DFT results

With DFT (r2SCAN), we obtain for vanadium nitride (V₂N₃) in P3̄m1 a density of states within about 0.2 eV of the Fermi level of 0.463 states/eV per atom.